DFT results

crystal & symmetry & case & functional & ionisation energy [eV] \\
\hline
Pb$_{2}$BiAsTe$_{2}$(131) surface & #15 & - & r2SCAN+rVV10 & 4.51 \\
MnTeO3 & Pnma & (001) surface & r2SCAN+U & 5.50 \\
Gd3RuO7 & Cmcm & (101) surface & r2SCAN+rVV10 & 5.34 \\
rhombohedral CuFeO$_{2}$(01-12) surface & - & - & r2SCAN+U & 5.01 \\
Cs2CaF4 & I4/mmm & (001) surface & r2SCAN+rVV10 & 6.37 \\
Li$_{3}$Bi$_{3}$Si$_{2}$O$_{10}$(010) surface & #7 & - & r2SCAN & 5.04 \\
BaBi$_{2}$O$_{4}$(100) surface & #12 & - & r2SCAN & 4.98 \\
MgFe$_{3}$Cr$_{8}$O$_{16}$(110) surface & #115 & - & r2SCAN & 3.53 \\
InAsTe$_{3}$(010) surface & #36 & - & r2SCAN+rVV10 & 5.29 \\
C6O2N4F6 & P21/c & (100) surface & r2SCAN+rVV10 & 8.11 \\
KCuZrSe3 & Cmcm & (010) surface & r2SCAN & 2.06 \\
K2AuSb & Cmcm & (100) surface & r2SCAN+rVV10 & 2.01 \\
BaCu$_{2}$SnS$_{4}$(0001) surface & #152 & - & r2SCAN & 3.45 \\
TiTaN$_{3}$(100) surface & #62 & - & r2SCAN & 6.05 \\
AgHg2InSe4 & I-42m & (001) surface & r2SCAN & 5.51 \\
CsB3O5 & P212121 & (100) surface & r2SCAN & 5.58 \\
Zn$_{3}$P$_{2}$S$_{8}$(111) surface & #118 & - & r2SCAN & 6.09 \\
Bi$_{4}$As$_{2}$Se$_{3}$(0001) surface & #164 & - & r2SCAN+rVV10 & 5.87 \\
CaNb$_{2}$O$_{4}$(010) surface & #57 & - & r2SCAN & 2.25 \\
Y$_{3}$AlO$_{6}$(110) surface & #36 & - & r2SCAN & 5.36 \\
NaIrSe$_{2}$(0001) surface & #164 & - & r2SCAN+rVV10 & 2.10 \\
Li$_{2}$PbGeO$_{4}$(101) surface & #121 & - & r2SCAN+rVV10 & 4.93 \\
ilmenite CdSnO$_{3}$(0001) surface & - & - & r2SCAN & 6.43 \\
Ba2ZnN2 & I4/mmm & (110) surface & r2SCAN & 2.67 \\
RhAs2 & P21/c & (100) surface & r2SCAN & 5.24 \\
Zn$_{3}$As$_{2}$O$_{6}$(121) surface & #55 & - & r2SCAN & 6.42 \\
RuSeS(100) surface & #198 & - & r2SCAN & 5.16 \\
stannite Cu$_{2}$ZnSiTe$_{4}$(001) surface & #121 & - & r2SCAN+rVV10 & 4.68 \\
chalcopyrite BeSnP$_{2}$(100) surface & - & - & r2SCAN & 5.50 \\
HgO & I4/mmm & (213) surface & r2SCAN & 6.01 \\
ilmenite-type MgSnO3 & R-3 & (0001) surface & r2SCAN & 6.22 \\
Zn2GaAsN4 & Pmn21 & (010) surface & r2SCAN & 5.39 \\